First-principles data

1. rhombohedral NaLiSb2F12 in R-3m, (10-10) biaxial strain, ε = +1.6%: DFT (PBE) (remark: doubtful) harmonic mean of the directional hole effective masses 4.616 m_0